{"formula": "γ-CuI", "sg": "F-43m", "case": "(110) surface, 19.0 Å film", "xc": "DFT (r2SCAN)", "electron affinity [eV]": 2.93, "measured": "CuI (F-43m): electron affinity 3 eV"}
{"formula": "(100)-oriented Cd2ZnS2Se surface", "sg": "I-4m2", "case": "4.1 Å film", "xc": "MACE-MPA-0 (machine-learned potential)", "surface energy [J/m2]": 0.24}
{"formula": "AlB2-type VB2", "sg": "P6/mmm", "xc": "AM05", "density of states within about 0.4 eV of the Fermi level [states/eV per atom]": 0.388}
{"formula": "ZrTa3Si2Ge2", "sg": "Fmmm", "xc": "PET-OMAD-S (machine-learned potential)", "formation energy [eV/atom]": -0.30}
{"formula": "(100)-oriented InScO3 surface", "sg": "C2/m", "case": "23.0 Å film", "xc": "DFT (LDA)", "electron affinity [eV]": 4.53}
{"formula": "GaAl5N6", "sg": "P31m", "case": "substitutional lead on the aluminum site (site 1 of 2), 1 in 15", "xc": "PET-OMat-S (machine-learned potential)", "substitution energy [eV]": 6.30}
{"formula": "In5GaAlN7", "sg": "Cm", "case": "substitutional arsenic on the nitrogen site (site 2 of 7), 1 in 21", "xc": "PBE+D3(BJ)", "remark": "doubtful: it includes the strain energy of another functional's geometry", "substitution energy [eV]": 1.61}
{"formula": "(110)-oriented ZnTe surface", "case": "4.4 Å film", "xc": "DFT-PBEsol", "remark": "doubtful: it includes the strain energy of another functional's geometry", "surface energy [J/m2]": 0.35, "measured": "surface energy 0.56 J/m² ((110) face, fracture energy, fracture experiments)"}